Computed values

cubic Mn₃ZnN (manganese zinc nitride) [Pm3̄m, no. 221] by BLYP (remark: not the ground state; doubtful; without LO-TO splitting) => top optical phonon 600 cm⁻¹
rock salt titanium mononitride [Fm3̄m, no. 225], +1% uniaxial strain along [001] by GFN1-xTB (tight binding) (remark: without LO-TO splitting) => top optical phonon 290 cm⁻¹
Ba4HgCdSn2 [R-3m] by SevenNet-0 (machine-learned potential) (remark: without LO-TO splitting) => top optical phonon 62 cm⁻¹
TlAlH4 [P4/mmm] by SevenNet-l3i5 (machine-learned potential) (remark: without LO-TO splitting) => top optical phonon 1431 cm⁻¹